At the DFT (PBE) level, AuBaP (space group I41md, #109) shows a ρ_calc of 7.80 g/cm^3, a ΔE vs. competing phases of 35 meV per atom, an atomisation energy per atom of 3.69 eV/atom and a Fermi-level density of states of 0.02 per eV per atom.
At the r2SCAN meta-GGA level, NaPt2P (space group P4/nmm) shows a ρ_calc of 9.56 g/cm^3, an atomisation energy per atom of 4.43 eV/atom and a Fermi-level density of states of 0.46 per eV per atom.